{"compound": "alpha-NaMnO2", "method": "r²SCAN+U", "energy of a vacancy of O in a face [eV]": 4.20}